Simulation summary

According to RPBE at r2SCAN's lattice, an Y dopant on an Al site neighboring a N interstitial (Y(Al)–N(i)) in AlN (aluminum nitride) (charge -1, Cs symmetry) has a length of the defect's N-N bond of 1.496 angstrom.
At the r2SCAN+rVV10 level, an N atom (in N2; bonded to N, and to Pt of the surface) of reacted N2O (split into N2 (on Pt) and O (on Pt)) on clean Pt(111) (coverage 0.94 per nm²) (remark: other products may be lower) shows a r(N-N) of 1.10 angstrom, a length of the N-Pt bond to the substrate of 1.96 angstrom and a Δz above the uppermost heavy atom of the adsorbate-free surface of 2.1 angstrom.
At the r2SCAN+rVV10 level, a surface N atom (bonded to N and 2 Si; 0.1 Å below the adsorbate-free surface's top heavy atom; one of 2 alike) beside intact adsorbed O3 on bare β-Si3N4(10-10) (coverage 0.76 per nm²) (remark: a bond of the surface opens) shows a r(N-N) of 1.59 angstrom, a minimum N–Si bond length of 1.74 angstrom and a maximum bond distance r_max(N–Si) of 1.81 angstrom.